formula; symmetry; method; remark; result
barium niobium vanadium oxide (Ba2NbVO6); I4/mmm; r2SCAN+U; -; formation energy -3.16 eV atom⁻¹
intermetallic Zr2Cu3Be; P63/mmc; DFT (r2SCAN); the magnetic order is undecided; "maximum local magnetic moment 0.29 μB; saturation magnetisation μ_0M_s 0.14 T; abs((N_↑ − N_↓)/(N_↑ + N_↓)) at EF 42 %; ferromagnetic stabilization energy relative to the lowest competing magnetic order 4 meV per magnetic atom"